Task: estimate the PBEsol result for Pt5Cu2Al7 (space group Cmmm).
Answer: DOS within ~0.4 eV of EF 0.249 states/eV per atom

Task: estimate the SG4 result for Rh2Ni4In7Sn (space group Pm).
Answer: DOS within ~0.4 eV of EF 0.670 states/eV per atom

Q: What does r2SCAN give for Cu2Fe2TeO6 (space group C2/m)?
A: The DOS within ~0.4 eV of EF is 0.280 states/eV per atom, the spin polarization near EF is 27.18 % and the maximum spin magnetic moment on a single atom is 3.724 Bohr magnetons.

Task: estimate the PBEsol+SOC result for U3O8 (space group Cmmm) (started as Cmmm) (remark: doubtful).
Answer: DOS within ~0.4 eV of EF 0.945 states/eV per atom, maximum spin magnetic moment on a single atom 0.404 Bohr magnetons and maximum on-site orbital magnetic moment (absolute value) 0.572 Bohr magnetons

Task: estimate the LDA result for Zr8C4S (space group P-4m2).
Answer: DOS within ~0.4 eV of EF 0.519 states/eV per atom

Q: What does LDA give for TaSn3S6Se2 (space group Pm) (remark: doubtful: the average over energy may be far from the value at the Fermi level itself, and can even change the other way)?
A: The DOS within ~0.4 eV of EF is 0.183 states/eV per atom.

Task: estimate the r2SCAN result for NiAsO2 (space group P1) (no spin).
Answer: DOS within ~0.4 eV of EF 0.369 states/eV per atom and ΔE relative to the ferromagnetic (FM) start 336.5 meV per Ni atom

Q: What does LDA (VWN) give for Fe5CoGa2 (space group Pbam)?
A: The DOS within ~0.4 eV of EF is 0.832 states/eV per atom, the spin polarization near EF is -54.74 % and the maximum spin magnetic moment on a single atom is 2.386 Bohr magnetons.

Q: What does LDA give for L10 MnGa (space group P4/mmm) (+3% uniaxial strain along [110], other dimensions held) (remark: not the ground state)?
A: The DOS within ~0.4 eV of EF is 1.201 states/eV per atom and the maximum spin magnetic moment on a single atom is 2.960 Bohr magnetons.

Q: What does HISS give for TaMo3Se6Te2 (space group Cm) (-1% uniaxial strain along [100])?
A: The DOS within ~0.4 eV of EF is 0.260 states/eV per atom.

Q: What does PBEsol give for Sc2CoNiZn2 (space group Pmna)?
A: The DOS within ~0.4 eV of EF is 0.795 states/eV per atom and the energy relative to the ordered Pmma structure is -0.618 meV atom⁻¹.

Task: estimate the BLYP result for MnFe4Pt3 (space group Pm).
Answer: DOS within ~0.4 eV of EF 0.967 states/eV per atom and maximum spin magnetic moment on a single atom 2.776 Bohr magnetons

Q: What does LDA give for Nb2MnPd9 (space group P4/mmm)?
A: The DOS within ~0.4 eV of EF is 0.660 states/eV per atom, the spin polarization near EF is 1.95 % and the maximum spin magnetic moment on a single atom is 3.984 Bohr magnetons.

Task: estimate the r2SCAN+rVV10 result for Pt2NiPdSe8 (space group P-1) (on the lattice of Pt2NiPdS8).
Answer: DOS within ~0.4 eV of EF 0.365 states/eV per atom

Task: estimate the r2SCAN+rVV10 result for FeNi7B4 (space group Cmm2).
Answer: DOS within ~0.4 eV of EF 0.632 states/eV per atom, spin polarization near EF -18.79 % and maximum spin magnetic moment on a single atom 2.522 Bohr magnetons

Task: estimate the LDA result for ZrB2C (space group R-3m) (on the lattice of UB2C).
Answer: DOS within ~0.4 eV of EF 0.309 states/eV per atom

Q: What does r2SCAN give for VFe4AlSi2 (space group R-3m) (R-3m order with 50% unlike pairs)?
A: The DOS within ~0.4 eV of EF is 0.412 states/eV per atom and the relative energy vs. the R-3m ordering with 100% heteroatomic pairs is 54.45 meV atom⁻¹.

Q: What does PBEsol give for ZrPd2Si3 (space group I4/mmm)?
A: The DOS within ~0.4 eV of EF is 0.347 states/eV per atom.

Task: estimate the GAM result for T′-type La3Ni2O6 (+1.2% biaxial strain in the (001) plane).
Answer: DOS within ~0.4 eV of EF 0.688 states/eV per atom

Q: What does r2SCAN give for LiNi2 (space group Pnma) (on the lattice of MgNi2)?
A: The DOS within ~0.4 eV of EF is 0.951 states/eV per atom, the spin polarization near EF is -70.74 %, the arithmetic mean of the Voigt and Reuss shear moduli is 23.33 GPa, the Young's modulus (Voigt–Reuss–Hill average) is 61.04 GPa, the maximum spin magnetic moment on a single atom is 0.656 Bohr magnetons and the Poisson's ratio from the Hill-averaged bulk and shear moduli is 0.308.

Task: estimate the PBEsol result for HgScAu (space group Cmcm).
Answer: DOS within ~0.4 eV of EF 0.530 states/eV per atom and structural energy difference relative to the P-62m form -31.34 meV atom⁻¹

Task: estimate the PBEsol result for La2YNi9 (space group R-3m).
Answer: DOS within ~0.4 eV of EF 0.965 states/eV per atom

Q: What does r2SCAN give for Sc8AsP3S4 (space group R-3m)?
A: The DOS within ~0.4 eV of EF is 0.367 states/eV per atom.

Task: estimate the PBEsol result for MoGa2 (space group P6_222) (+0.75% biaxial strain in the (0001) plane).
Answer: DOS within ~0.4 eV of EF 0.449 states/eV per atom, E(ε) − E(0) 1.896 meV atom⁻¹ and direction-averaged in-plane stress σip (positive for tension) 2.392 GPa

Task: estimate the HSE06 result for Sc6O3N2 (space group C2/m).
Answer: DOS within ~0.4 eV of EF 0.296 states/eV per atom

Q: What does HSE06 give for Zr2Nb3CrN6 (space group P3m1) (spins alternating (0001) planes)?
A: The DOS within ~0.4 eV of EF is 0.305 states/eV per atom and the maximum spin magnetic moment on a single atom is 2.425 Bohr magnetons.

Q: What does r2SCAN give for V3NiCo4Si4 (space group Pm) (remark: doubtful)?
A: The DOS within ~0.4 eV of EF is 0.640 states/eV per atom, the spin polarization near EF is 8.88 % and the maximum spin magnetic moment on a single atom is 1.338 Bohr magnetons.

Q: What does rVV10 give for Pd2VMo2Se10 (space group P-3m1)?
A: The DOS within ~0.4 eV of EF is 0.665 states/eV per atom, the spin polarization near EF is 18.97 % and the maximum spin magnetic moment on a single atom is 1.277 Bohr magnetons.

Q: What does mBEEF give for K2VBr6 (space group Fm-3m) (spins ferromagnetic)?
A: The DOS within ~0.4 eV of EF is 0.455 states/eV per atom, the spin polarization near EF is 96.25 % and the maximum spin magnetic moment on a single atom is 1.322 Bohr magnetons.

Q: What does TM give for Zr4Fe7Ge6 (space group Im-3m) (remark: doubtful)?
A: The DOS within ~0.4 eV of EF is 0.720 states/eV per atom, the spin polarization near EF is -29.64 % and the maximum spin magnetic moment on a single atom is 1.417 Bohr magnetons.

Q: What does LDA give for C6H12AgN2O8 (space group P-1)?
A: The DOS within ~0.4 eV of EF is 0.097 states/eV per atom.

Task: estimate the r2SCAN+SOC result for Ba5SrLa2Cd8 (space group I4/mmm).
Answer: DOS within ~0.4 eV of EF 0.827 states/eV per atom